Computed values

Sc2WRu5B2 (P4/mbm) by r2SCAN -> average volume per atom 13.4 Å^3/atom
Y4ZrSi3 (P-31m) by r2SCAN -> average volume per atom 23.5 Å^3/atom
HfRhPdGa (F-43m) by r2SCAN -> average volume per atom 15.8 Å^3/atom
Cs2Pu(PO4)2 (P-3m1) by r2SCAN+U -> average volume per atom 20.3 Å^3/atom
Tl3AgBe2F8 (P-3m1) by r2SCAN -> average volume per atom 15.5 Å^3/atom
H3SI (R3m) by r2SCAN+rVV10 -> average volume per atom 17.6 Å^3/atom
Mg2AlO2(BO3) (Pbam) by r2SCAN -> average volume per atom 8.9 Å^3/atom
Co3Ru (P-6m2) by r2SCAN -> average volume per atom 11.6 Å^3/atom